Computed values

Sc4SbTe4 [No. 12], +2% uniaxial strain along [001], other dimensions held by DFT (PBEsol) -> average DOS within approximately ±0.2 eV of the Fermi level 0.313 states/eV per atom, ΔE vs. the undeformed cell 2.557 meV atom⁻¹, σ_uniaxial (tensile > 0) 1.491 GPa
Sc2FeGa4Sn2 [I4/mmm], -0.75% biaxial strain in the (001) plane by HSE06 hybrid DFT (remark: doubtful) -> average DOS within approximately ±0.2 eV of the Fermi level 0.195 states/eV per atom
ZrMoS2Te2 [No. 187] by SOGGA -> average DOS within approximately ±0.2 eV of the Fermi level 0.601 states/eV per atom
Cu3NS4 [No. 121], on the lattice of Cu3BS4 by BEEF-vdW -> average DOS within approximately ±0.2 eV of the Fermi level 0.392 states/eV per atom
Ta4Pd3Au [No. 6], +1% biaxial strain in the (100) plane, other dimensions held by DFT-LDA -> average DOS within approximately ±0.2 eV of the Fermi level 0.700 states/eV per atom
Ru2CoPt4Ag [P4/mmm] by r2SCAN meta-GGA -> average DOS within approximately ±0.2 eV of the Fermi level 0.874 states/eV per atom, spin polarisation of the electronic states near the Fermi level -8.77 %, largest local magnetic moment (spin contribution) 2.256 μ_B
La2Ru3CoAl4 [No. 115] by optB88-vdW -> average DOS within approximately ±0.2 eV of the Fermi level 0.514 states/eV per atom
La3B2C2N2 [C2/m], -0.5% biaxial strain in the (100) plane by WC -> average DOS within approximately ±0.2 eV of the Fermi level 0.223 states/eV per atom
Sr2HfTiSe6 [No. 99] by DFT (PBEsol) -> average DOS within approximately ±0.2 eV of the Fermi level 0.176 states/eV per atom
Mg2Sc6O [No. 225], -3% biaxial strain in the (110) plane by DFT (PBEsol) -> average DOS within approximately ±0.2 eV of the Fermi level 1.072 states/eV per atom, ΔE vs. the undeformed cell 17.93 meV atom⁻¹, average in-plane normal stress (+ tensile, − compressive) -4.864 GPa
NiCuAl4 [No. 12] by WC -> average DOS within approximately ±0.2 eV of the Fermi level 0.410 states/eV per atom
Fe6PtPd [No. 225], +1% uniaxial strain along [001] by WC -> average DOS within approximately ±0.2 eV of the Fermi level 1.052 states/eV per atom, spin polarisation of the electronic states near the Fermi level -67.10 %, largest local magnetic moment (spin contribution) 2.697 μ_B, ΔE vs. the undeformed cell 0.215 meV atom⁻¹, σ_uniaxial (tensile > 0) 0.549 GPa
RuCu2Al3 [No. 164] by mBEEF -> average DOS within approximately ±0.2 eV of the Fermi level 0.297 states/eV per atom
ScCr4C4 [I4/m], -0.5% uniaxial strain along [110] by DFT (PBEsol) -> average DOS within approximately ±0.2 eV of the Fermi level 0.763 states/eV per atom, ΔE vs. the undeformed cell 0.163 meV atom⁻¹, σ_uniaxial (tensile > 0) -0.816 GPa
Ge2Ga2Te5 [No. 164] by rev-vdW-DF2 -> average DOS within approximately ±0.2 eV of the Fermi level 0.374 states/eV per atom
D019 Ti3Sn, +2% biaxial strain in the (0001) plane by DFT (PBEsol) (remark: doubtful: the average over energy may be far from the value at the Fermi level itself, and can even change the other way) -> average DOS within approximately ±0.2 eV of the Fermi level 1.126 states/eV per atom